Computed values

Formula & Case & Method & Remark & Result \\
\hline
hydroxyl-terminated wurtzite ZnO(0001) with bridging OH at a surface density of 5.6 nm⁻² & surface O atom (bonded to H and 2 Zn; accepting an H bond from O; 0.3 Å above the adsorbate-free surface's top heavy atom) beside reacted acetylacetone (enol) (split into C5H7O2 (on Zn) and H (on O)), 0.92 nm⁻² coverage & PBEsol ΔSCF on r2SCAN+rVV10 geometries & the slab has an unscreened polarization field; the slab's own field lowers the top's lines by roughly 0.2 eV against the substrate's; other products may be lower & O 1s XPS binding energy referred to the vacuum level of the surface before adsorption and calibrated to a single measured peak 534.74 eV; O 1s binding energy shift relative to the substrate peak 1.22 eV \\
conversion of adsorbed CH$_3$C(O)CHC(CH$_2$)O and adsorbed oxygen into adsorbed CH$_2$C(O)CHC(CH$_2$)O and adsorbed OH on Ni(111) & - & RPBE//rev-vdW-DF2 & not checked against measurements & ΔE$_r$ (each adsorbed species calculated separately) 0.43 eV \\